Computed values

[PBEsol on r2SCAN geometries] HCl-modified H-Si(111) (originally one H on each top Si, 2.6 HCl/nm² added), recoil ejection of H from the surface, hydrogen at a depth of 0.70 Å from the slab's highest atom, attached through 1 H–Si bond, recoiling perpendicularly outward, 0 K, 1.15 nm² cell (remark: the same calculation in r2SCAN missed its lab check on differences between elements' cohesive energies): frozen-atom removal energy (to take neutral H far away with every atom frozen) = 3.62 eV
[harmonic transition-state theory on rev-vdW-DF2] reaction Rh(acac)(CO)* → Rh(acac)* + CO* on Rh(211), acac: acetylacetonate (remark: this method missed its lab check on barriers): log10 of the forward rate constant in s⁻¹ (200 °C) = 8.7, log10 of the forward rate constant in s⁻¹ (300 °C) = 9.3, log10 of the forward rate constant in s⁻¹ (400 °C) = 9.7, log10 of the backward rate constant in s⁻¹ (300 °C, per site at unit coverages) = 8.3
[transition-state theory on r2SCAN+rVV10] SiOₓ glass (x = 1.5, simulated as Si₄₄O₆₆), reaction Si-Si + NH3 → Si-NH2 + H-Si of one molecule with one Si-Si bond, one bond selected for low TS energy, r = 2.42 Å, CN(attacked Si) = 2 O + 2 Si, CN(leaving Si) = 2 O + 2 Si, angles to the bond at the leaving atom 101°, 105° and 125° (remark: not checked against measurements; the glass is a bond-switching model; other bonds change too; includes the molecule's move from another atom, where it may react more easily; the search may have missed a lower form; no tunnelling or back reaction): log10 of the prefactor in s⁻¹ (including the zero-point term, 25 °C) = 14.0, log10 of the rate constant in s⁻¹ (once the molecule is beside the bond, 400 °C) = -2.1, log10 of the prefactor in s⁻¹ (including the zero-point term, 400 °C) = 13.2, log10 of the rate constant in s⁻¹ (once the molecule is beside the bond, 900 °C) = 4.2, log10 of the prefactor in s⁻¹ (including the zero-point term, 900 °C) = 13.0
[scalar-relativistic r2SCAN] an isolated pair of neutral Ar and Pb atoms, lowest electronic state found, positive if the Pb end is positive: dipole moment (0.3 Å apart) = 3.42 D, dipole moment (0.35 Å apart) = 3.80 D, dipole moment (0.4 Å apart) = 3.33 D, dipole moment (0.45 Å apart) = 0.51 D, dipole moment (0.5 Å apart) = -2.22 D, dipole moment (0.6 Å apart) = -3.67 D
[RPBE + Boltzmann transport] tetragonal Mo₅Si₃ (I4/mcm, no. 140) (remark: the same calculation in r2SCAN missed its lab check; the mean free path is too short for Boltzmann transport to be reliable): phonon-limited resistivity at 673 K (along a) = 112 μΩ cm, phonon-limited resistivity at 673 K (along c) = 129 μΩ cm, phonon-limited resistivity at 673 K (averaged over directions) = 117 μΩ cm
[HSE06 on r2SCAN geometries] amorphous In-Ga-Zn oxide (In:Ga:Zn = 1:1:4), Zn atom (neighbours O at 1.92, 2.01 and 2.01 Å; H at 1.66 Å; nearest metal Zn at 2.57 Å; 1.66 Å from the defect) at interstitial H (charge -1; as H on metal; nearest metals Zn at 1.7 Å, Zn at 1.8 Å, Zn at 2.4 Å, Zn at 2.6 Å and Zn at 2.6 Å) (remark: such values missed their lab check; a learned potential made the glass; usually not the lowest form at this charge): quadrupole coupling C_Q of ⁶⁷Zn = -20.7 MHz, field-gradient asymmetry η = 0.31
[rev-vdW-DF2] elementary step CH₃C(CH₃)OH* + * → CH₃C(CH₃)O* + H* on W(110) (remark: not checked against measurements): reaction energy (each species adsorbed separately) = -1.33 eV
[r²SCAN] a-In–Ga–Zn–O with cation ratio In:Ga:Zn = 2:2:1, In atom (with a share of the trapped electrons; neighbours O at 2.07, 2.12, 2.32 and 2.51 Å; nearest metal In at 2.74 Å; 2.64 Å from the defect) at interstitial H (charge -1; as a hydroxyl; nearest metals In at 2.6 Å, Ga at 2.7 Å, In at 2.8 Å, In at 2.9 Å and In at 2.9 Å) (remark: not checked against measurements; a learned potential made the glass; the structure isn't a minimum in HSE06; metals trap two of the electrons, and in HSE06 such forms are almost never as stable as charge +1; includes a lasting rearrangement of the glass; without the cell's charged background, about 0.2 eV higher per unit of positive charge; with the core hole its sign may differ): initial-state In 1s binding-energy shift (relative to its element's mean in the defect-free film) = -0.01 eV, initial-state In 1s binding-energy shift (relative to the same atom without the defect) = -0.04 eV
[DFT-LDA] Ti-doped polar orthorhombic HfO₂ (Pca2₁) with Ti on 6.25% of cation sites, film orientation (111), biaxial strain +2%, one Hf₃₀Ti₂O₆₄ SQS, switching path: uniform, polar ↔ spacer layer swap (remark: not checked against measurements): switching barrier = 81.3 meV per formula unit, energy of the reversed state relative to the start, with the dopants left in place = 0.0 meV per formula unit, spontaneous polarization (half the charge switched along c) = 50.7 μC/cm²
[a collision-limit estimate on r2SCAN-D4//PBE0-D3(BJ) with Lindemann falloff] the gas-phase reaction Al(EtCp)I2 → Al(EtCp)I + I (remark: not checked against measurements): log10 of an upper bound on the rate constant in s⁻¹ (300 °C, in 100 Pa of N2) = -10.4
[GGA-PBEsol] Ir (Fm-3m), interstitial Cl (remark: not checked against measurements; may not be converged with the cell's size): formation energy relative to that of Cl's most stable site = 3.97 eV
[rev-vdW-DF2] SiF-covered Ni-terminated δ-Ni₂Si(100), indexed with b < a < c, simulation cell of 1.05 nm² in the surface plane: work function (1.0 per nm²) = 5.36 eV, mean Bader charge per adsorbate (1.0 per nm²) = 0.14 e, work function (3.8 per nm²) = 5.62 eV, mean Bader charge per adsorbate (3.8 per nm²) = 0.40 e, work function (5.7 per nm²) = 6.00 eV, mean Bader charge per adsorbate (5.7 per nm²) = 0.28 e
[LAK ΔSCF on r2SCAN geometries] non-crystalline InGaZnO₄ formed by cooling at 3 kelvin per picosecond, O atom (of a hydroxyl; neighbours In at 2.17 Å (which has 6 O), In at 2.18 Å (6 O), In at 2.37 Å (4 O); H at 0.990 Å; 0.99 Å from the defect) at interstitial H (charge -1; as a hydroxyl; nearest metals Zn at 2.2 Å, In at 2.6 Å, Ga at 2.6 Å, In at 2.7 Å and In at 2.8 Å) (remark: a learned potential made the glass; metals trap two of the electrons, and in HSE06 such forms are almost never as stable as charge +1; includes a lasting rearrangement of the glass; without the cell's charged background, about 0.2 eV higher per unit of positive charge): core-level O 1s binding-energy shift (relative to its element's mean in the defect-free film) = 1.33 eV
[r2SCAN + Boltzmann transport with a constant mean free path] HfRhSn (P-62m), r2SCAN structure (remark: this method missed its lab check; so anisotropic that a polycrystal's value can lie far from the mean; numerically unsure, as it hardly conducts in one direction): ordinary weak-field Hall coefficient at 295 K (negative if electron-like) (field along a) = 4.89 ×10⁻¹⁰ m³/C, ordinary weak-field Hall coefficient at 295 K (negative if electron-like) (field along c) = -150 ×10⁻¹⁰ m³/C, ordinary weak-field Hall coefficient at 295 K (negative if electron-like) (averaged over directions) = -46.7 ×10⁻¹⁰ m³/C
[harmonic transition-state theory on optB88-vdW//rev-vdW-DF2] *SiClN(CH₃)₂ → *SiN(CH₃)₂ + *Cl on the Ni/Si-terminated NiSi(111) facet (remark: the same calculation in rev-vdW-DF2 missed its lab check on barriers; the surface itself rearranges): log10 of the forward rate constant in s⁻¹ (200 °C) = 5.3, log10 of the forward rate constant in s⁻¹ (300 °C) = 6.6, log10 of the forward rate constant in s⁻¹ (400 °C) = 7.6
[r2SCAN-D4//ωB97X-D3(BJ)] gaseous RhCp2, name: bis(cyclopentadienyl)rhodium (remark: not checked against measurements): vertical ionization energy = 4.89 eV, adiabatic ionization energy = 4.77 eV, adiabatic electron affinity = 0.24 eV, anion vertical detachment energy = 0.75 eV